{"formula": "B1 sodium bromide", "xc": "a fit to the RPA's screening (on r2SCAN's bands)", "range-separation parameter [Å⁻¹]": 1.17}
{"formula": "Fr2NaInI6", "sg": "Fm-3m", "xc": "a fit to the RPA's screening (on r2SCAN's bands)", "range-separation parameter [Å⁻¹]": 1.13}
{"formula": "Na2CdSiS4", "sg": "I-4", "xc": "a fit to the RPA's screening (on r2SCAN's bands)", "range-separation parameter [Å⁻¹]": 1.18}
{"formula": "TlInCl2", "sg": "P2_1/m", "xc": "a fit to the RPA's screening (on r2SCAN's bands)", "range-separation parameter [Å⁻¹]": 1.18}